According to r²SCAN, the Ba4PdAu(001) surface (C2/c, no. 15) (t_film = 9.5 Å) has a DOS within ~0.2 eV of EF of 0.867 states/eV per atom.

According to GGA-PBEsol, the Mg2LaAu4Zn(11-20) surface (R-3m, no. 166) (t_film = 9.0 Å) has a work function of 3.88 eV.

At the r2SCAN+SOC level, a Zr_Ga⁰ center in ZrRuCoGa (F-43m, no. 216) (supercell of 32 atoms) shows a DOS within ~0.4 eV of EF of 0.375 states/eV per atom.

According to r²SCAN, Mg3Y3Ir2Al (P31m, no. 157) has a DOS within ~0.4 eV of EF of 0.575 states/eV per atom.

At the HSE level, a (110) film of BaPdS2 (about 11 Å thick, with Sr for the outermost Ba) shows an E_vac − E_CBM of 3.02 eV.

At the LAK level, the (100) surface of GaB4As5 (Imm2) (5.2 Å film) (remark: doubtful: it includes the strain energy of another functional's geometry) shows an E_surf of 1.16 J m-2.

At the MACE-MPA-0 (machine-learned potential) level, a Co_Ni⁰ center in MoCoNi2 (I4/mmm, no. 139) (pure-element reservoirs, 36-atom supercell) shows a formation enthalpy of 0.07 eV.

At the WC level, AlGa3P2As2 (I4/mmm, no. 139) (remark: doubtful: it includes the strain energy of another functional's geometry) shows an enthalpy of mixing ΔH_mix from the P4/mmm end members Al2PAs and Ga2PAs of 9.180 meV/atom.

According to r²SCAN, the Sr8Ca(100) surface (I4/mmm, no. 139) (t_film = 12.4 Å) has an E_surf of 0.45 J m-2.

According to MS-B86bl, the L21 NdCu2In(110) surface (t_film = 4.7 Å) (remark: doubtful: it includes the strain energy of another functional's geometry) has an E_surf of 0.71 J m-2.

According to r²SCAN, SrZn2Al6 (P4/mmm) has a DOS within ~0.4 eV of EF of 0.383 states/eV per atom.

According to r²SCAN, the Pd4NiIn5(110) surface (P4/mmm, no. 123) (t_film = 6.8 Å) has a ⟨dNN⟩ of 2.739 Å, an extent of the slab's atomic coordinates along the surface normal of 4.878 Å and a minimum atomic pair distance r_min of 2.558 Å.